Computed values

Within r²SCAN+rVV10, TaOF3 in Cmcm, orthorhombic is found to have a size of the O NMR quadrupolar coupling C_Q of 1.60 MHz and a maximum oxygen nuclear quadrupole resonance (NQR) frequency of 0.463 MHz.
Within r2SCAN meta-GGA, Pd7InSb2P2 in I4/mmm is found to have a size of the Sb NMR quadrupolar coupling C_Q of 114 MHz, a maximum antimony nuclear quadrupole resonance (NQR) frequency of 34.1 MHz, a V_zz(P) of -3.81 ×10²¹ V/m² and an asymmetry parameter of the electric field gradient at P of 0.00.
Within r²SCAN+rVV10, MgMnTe2 in R3m, rhombohedral is found to have a size of the Mn NMR quadrupolar coupling C_Q of 1.59 MHz and a maximum manganese nuclear quadrupole resonance (NQR) frequency of 0.476 MHz.
Within r2SCAN meta-GGA, TaMo2B2 in P4/mbm, tetragonal is found to have a size of the Mo NMR quadrupolar coupling C_Q of 1.68 MHz, a maximum molybdenum nuclear quadrupole resonance (NQR) frequency of 0.503 MHz, a V_zz(B) of -0.26 ×10²¹ V/m², an asymmetry parameter of the electric field gradient at B of 0.41, a size of the B NMR quadrupolar coupling C_Q of 0.259 MHz and a maximum boron nuclear quadrupole resonance (NQR) frequency of 0.133 MHz.
MgNiSnO(PO4)2 in Pnma, orthorhombic was studied in r²SCAN+U, where its size of the Ni NMR quadrupolar coupling C_Q equals 16.5 MHz, its maximum nickel nuclear quadrupole resonance (NQR) frequency equals 8.33 MHz, its V_zz(Sn) equals -10.8 ×10²¹ V/m² and its asymmetry parameter of the electric field gradient at Sn equals 0.95.
Within r2SCAN meta-GGA, Rb2BiMoO4(PO4) in Ibca, orthorhombic is found to have a size of the Bi NMR quadrupolar coupling C_Q of 54.8 MHz, a maximum bismuth nuclear quadrupole resonance (NQR) frequency of 8.65 MHz, a V_zz(Mo) of 2.46 ×10²¹ V/m², an asymmetry parameter of the electric field gradient at Mo of 0.65, a size of the Mo NMR quadrupolar coupling C_Q of 1.31 MHz and a maximum molybdenum nuclear quadrupole resonance (NQR) frequency of 0.367 MHz.
Na2Zn(SO4)2·4H2O in P21/c was studied in r2SCAN meta-GGA, where its size of the Zn NMR quadrupolar coupling C_Q equals 7.78 MHz, its maximum zinc nuclear quadrupole resonance (NQR) frequency equals 2.28 MHz, its V_zz(S) equals -1.03 ×10²¹ V/m², its asymmetry parameter of the electric field gradient at S equals 0.43, its size of the S NMR quadrupolar coupling C_Q equals 1.73 MHz and its maximum sulfur nuclear quadrupole resonance (NQR) frequency equals 0.889 MHz.
Within r²SCAN+U, YFeO4 in I41/amd is found to have a size of the O NMR quadrupolar coupling C_Q of 5.65 MHz and a maximum oxygen nuclear quadrupole resonance (NQR) frequency of 1.65 MHz.
Sc3FeGa3Ge2 in P-62m was studied in r2SCAN meta-GGA, where its size of the Ge NMR quadrupolar coupling C_Q equals 35.5 MHz and its maximum germanium nuclear quadrupole resonance (NQR) frequency equals 5.91 MHz.
LaScAu2 in P4/mmm, tetragonal was studied in r2SCAN meta-GGA, where its size of the Sc NMR quadrupolar coupling C_Q equals 10.6 MHz and its maximum scandium nuclear quadrupole resonance (NQR) frequency equals 2.28 MHz.
CaRu(BO3)2 in R-3 was studied in r2SCAN meta-GGA, where its size of the Ru NMR quadrupolar coupling C_Q equals 246 MHz, its maximum ruthenium nuclear quadrupole resonance (NQR) frequency equals 73.5 MHz, its V_zz(B) equals 2.75 ×10²¹ V/m², its asymmetry parameter of the electric field gradient at B equals 0.07, its size of the B NMR quadrupolar coupling C_Q equals 2.70 MHz and its maximum boron nuclear quadrupole resonance (NQR) frequency equals 1.35 MHz.
Within r²SCAN+rVV10, Ba2ZrOSe3 in Immm, orthorhombic is found to have a size of the Zr NMR quadrupolar coupling C_Q of 94.6 MHz, a maximum zirconium nuclear quadrupole resonance (NQR) frequency of 28.4 MHz, a V_zz(O) of -2.29 ×10²¹ V/m², an asymmetry parameter of the electric field gradient at O of 0.27, a size of the O NMR quadrupolar coupling C_Q of 1.42 MHz and a maximum oxygen nuclear quadrupole resonance (NQR) frequency of 0.419 MHz.
Within r2SCAN meta-GGA, BaInGa2Sn in Imm2, orthorhombic is found to have a size of the In NMR quadrupolar coupling C_Q of 121 MHz, a maximum indium nuclear quadrupole resonance (NQR) frequency of 19.5 MHz, a V_zz(Sn) of 1.96 ×10²¹ V/m² and an asymmetry parameter of the electric field gradient at Sn of 0.87.
Within r2SCAN meta-GGA, MnGa2S4 in P-42m is found to have a size of the Ga NMR quadrupolar coupling C_Q of 2.15 MHz, a maximum gallium nuclear quadrupole resonance (NQR) frequency of 1.20 MHz, a V_zz(S) of -10.8 ×10²¹ V/m², an asymmetry parameter of the electric field gradient at S of 0.61, a size of the S NMR quadrupolar coupling C_Q of 18.2 MHz and a maximum sulfur nuclear quadrupole resonance (NQR) frequency of 9.65 MHz.
La2Cu3Ga4Ge in P-4m2, tetragonal was studied in r2SCAN meta-GGA, where its size of the Ge NMR quadrupolar coupling C_Q equals 38.0 MHz and its maximum germanium nuclear quadrupole resonance (NQR) frequency equals 6.34 MHz.
Ca2Zn4AlGe3 in P-4m2 was studied in r2SCAN meta-GGA, where its size of the Al NMR quadrupolar coupling C_Q equals 11.4 MHz and its maximum aluminum nuclear quadrupole resonance (NQR) frequency equals 3.41 MHz.
Within r2SCAN meta-GGA, CuInGa2 in Cmcm, orthorhombic is found to have a size of the In NMR quadrupolar coupling C_Q of 171 MHz, a maximum indium nuclear quadrupole resonance (NQR) frequency of 26.4 MHz, a V_zz(Ga) of 1.74 ×10²¹ V/m², an asymmetry parameter of the electric field gradient at Ga of 0.70, a size of the Ga NMR quadrupolar coupling C_Q of 7.18 MHz and a maximum gallium nuclear quadrupole resonance (NQR) frequency of 3.88 MHz.
Within r2SCAN meta-GGA, thermessaite (K2Al(SO4)F3) is found to have a size of the Al NMR quadrupolar coupling C_Q of 8.81 MHz, a maximum aluminum nuclear quadrupole resonance (NQR) frequency of 2.55 MHz, a V_zz(S) of 3.64 ×10²¹ V/m², an asymmetry parameter of the electric field gradient at S of 0.92, a size of the S NMR quadrupolar coupling C_Q of 6.11 MHz and a maximum sulfur nuclear quadrupole resonance (NQR) frequency of 3.46 MHz.
Within r²SCAN+rVV10, CsLaMnTe3 in Cmcm is found to have a size of the La NMR quadrupolar coupling C_Q of 21.1 MHz, a maximum lanthanum nuclear quadrupole resonance (NQR) frequency of 4.52 MHz, a V_zz(Mn) of -2.85 ×10²¹ V/m², an asymmetry parameter of the electric field gradient at Mn of 0.10, a size of the Mn NMR quadrupolar coupling C_Q of 22.8 MHz and a maximum manganese nuclear quadrupole resonance (NQR) frequency of 6.82 MHz.
Within r2SCAN meta-GGA, BaMgPtZn2 in Imm2, orthorhombic is found to have a size of the Mg NMR quadrupolar coupling C_Q of 4.48 MHz and a maximum magnesium nuclear quadrupole resonance (NQR) frequency of 1.19 MHz.
CsPtO2 in Cmcm, orthorhombic was studied in r²SCAN+rVV10, where its size of the O NMR quadrupolar coupling C_Q equals 2.83 MHz and its maximum oxygen nuclear quadrupole resonance (NQR) frequency equals 0.836 MHz.
Within r²SCAN+rVV10, hexagonal antiperovskite Ba3BiN is found to have a size of the Bi NMR quadrupolar coupling C_Q of 83.9 MHz, a maximum bismuth nuclear quadrupole resonance (NQR) frequency of 14.0 MHz, a V_zz(N) of -0.75 ×10²¹ V/m², an asymmetry parameter of the electric field gradient at N of 0.00, a size of the N NMR quadrupolar coupling C_Q of 0.370 MHz and a maximum nitrogen nuclear quadrupole resonance (NQR) frequency of 0.278 MHz.
KBaGdWO6 in F-43m, cubic was studied in r2SCAN meta-GGA, where its size of the O NMR quadrupolar coupling C_Q equals 0.813 MHz and its maximum oxygen nuclear quadrupole resonance (NQR) frequency equals 0.240 MHz.
CaIrIn2Ga2 in Pmma was studied in r2SCAN meta-GGA, where its size of the In NMR quadrupolar coupling C_Q equals 150 MHz and its maximum indium nuclear quadrupole resonance (NQR) frequency equals 24.9 MHz.
CaSnRuO6 in P-31c, trigonal was studied in r2SCAN meta-GGA, where its size of the O NMR quadrupolar coupling C_Q equals 2.78 MHz and its maximum oxygen nuclear quadrupole resonance (NQR) frequency equals 0.790 MHz.
Within r²SCAN+U, MnAmSbO6 in P-31c, trigonal is found to have a size of the Sb NMR quadrupolar coupling C_Q of 54.8 MHz, a maximum antimony nuclear quadrupole resonance (NQR) frequency of 16.3 MHz, a V_zz(O) of -8.31 ×10²¹ V/m², an asymmetry parameter of the electric field gradient at O of 0.53, a size of the O NMR quadrupolar coupling C_Q of 5.14 MHz and a maximum oxygen nuclear quadrupole resonance (NQR) frequency of 1.47 MHz.
Na2LiTaSe4 in P-42m, tetragonal was studied in r²SCAN+rVV10, where its size of the Li NMR quadrupolar coupling C_Q equals 0.043 MHz, its maximum lithium nuclear quadrupole resonance (NQR) frequency equals 0.021 MHz, its V_zz(Ta) equals -3.58 ×10²¹ V/m², its asymmetry parameter of the electric field gradient at Ta equals 0.00, its size of the Ta NMR quadrupolar coupling C_Q equals 274 MHz and its maximum tantalum nuclear quadrupole resonance (NQR) frequency equals 58.8 MHz.
C13H12ClNO2 in P-1, triclinic was studied in r²SCAN+rVV10, where its size of the Cl NMR quadrupolar coupling C_Q equals 67.3 MHz and its maximum chlorine nuclear quadrupole resonance (NQR) frequency equals 33.8 MHz.
CrCo2InC in P4/mmm, tetragonal was studied in r2SCAN meta-GGA, where its size of the Co NMR quadrupolar coupling C_Q equals 34.5 MHz, its maximum cobalt nuclear quadrupole resonance (NQR) frequency equals 7.36 MHz, its V_zz(In) equals 4.04 ×10²¹ V/m², its asymmetry parameter of the electric field gradient at In equals 0.00, its size of the In NMR quadrupolar coupling C_Q equals 75.3 MHz and its maximum indium nuclear quadrupole resonance (NQR) frequency equals 12.6 MHz.
Within r2SCAN meta-GGA, LaTiTaGe2 in I-4m2, tetragonal is found to have a size of the Ti NMR quadrupolar coupling C_Q of 17.5 MHz, a maximum titanium nuclear quadrupole resonance (NQR) frequency of 3.74 MHz, a V_zz(Ta) of 2.15 ×10²¹ V/m², an asymmetry parameter of the electric field gradient at Ta of 0.00, a size of the Ta NMR quadrupolar coupling C_Q of 165 MHz and a maximum tantalum nuclear quadrupole resonance (NQR) frequency of 35.3 MHz.
Within r²SCAN+rVV10, CdIn2GeAs4 in I-42m, tetragonal is found to have a size of the As NMR quadrupolar coupling C_Q of 93.7 MHz and a maximum arsenic nuclear quadrupole resonance (NQR) frequency of 49.2 MHz.
CsBeH3 in C2/m, monoclinic was studied in r2SCAN meta-GGA, where its size of the Be NMR quadrupolar coupling C_Q equals 0.863 MHz and its maximum beryllium nuclear quadrupole resonance (NQR) frequency equals 0.440 MHz.